DFT results

Calculations on Hf₀.₅Zr₀.₅O₂:Lu (Pca2₁, 12.5% cation-site substitution, 3.12% of O sites vacant for charge balance) (zero stress, one Hf₁₄Zr₁₄Lu₄O₆₂ special quasirandom structure (SQS)) with r2SCAN+rVV10 (remark: not checked against measurements) yield a Hill bulk modulus of 213 GPa and a Hill shear modulus of 93 GPa.